tetragonal ZrTiPdAu in P4mm
functional: r2SCAN
number of 4d electrons per zirconium atom in filled states: 3.1
occupied Zr 4d band centre relative to E_F: -1.75 eV
number of 3d electrons per titanium atom in filled states: 2.8
occupied Ti 3d band centre relative to E_F: -1.38 eV
number of 4d electrons per palladium atom in filled states: 9.3
occupied Pd 4d band centre relative to E_F: -3.22 eV

tetragonal Mg₂Pd₉Te in P4/mmm
functional: r2SCAN
number of 4d electrons per palladium atom in filled states: 9.4
occupied Pd 4d band centre relative to E_F: -2.59 eV
number of 5s electrons per tellurium atom in filled states: 1.8
occupied Te 5s band centre relative to E_F: -12.30 eV
number of 5p electrons per tellurium atom in filled states: 3.8
occupied Te 5p band centre relative to E_F: -5.47 eV